crystal  space group  theory  result
Zn3Sc2Ge  Pmm2, #25  DFT (r2SCAN)  average Bader charge of Sc 1.48 e; average Bader charge of Zn -0.61 e; average Bader charge of Ge -1.15 e
Zn3Nd2Ge6  Cmcm, #63  DFT (r2SCAN)  average Bader charge of Nd 1.49 e; average Bader charge of Zn 0.11 e; average Bader charge of Ge -0.55 e
Ta4CaN6  Cmcm, #63  DFT (r2SCAN)  EFG tensor eigenvalue Vzz for Ca 2.01 ×10²¹ V/m²; EFG asymmetry parameter η at the Ca site 0.29; modulus of the calcium nuclear quadrupole coupling e²Qq/h 1.99 MHz; highest zero-field quadrupole resonance frequency of the Ca nuclei 0.422 MHz
PdNiRb2Cl6  Fm-3m, #225  r2SCAN+U  hole effective density of states (Nv) at room temperature 2.2e+20 per cm³; energy separation to the next valence band of the same spin 0.00 eV; energy separation between the spin-up and spin-down valence-band maxima 0.42 eV
V8Ir  I4/mmm  DFT (r2SCAN)  minimum V–V interatomic distance 2.53 Å; first-neighbor distance r(V–Ir) 2.61 Å
weberite-type CrMgAg2F7  Imma, #74  r2SCAN+U  net magnetization 0.00 μ_B/atom
VCa2NaF8  Cmmm, #65  r2SCAN+U  avg. spin mag. moment per V (own + induced) 2 Bohr magnetons
InRuKH6  P312, #149  DFT (r2SCAN)  enthalpy of formation -0.19 eV per atom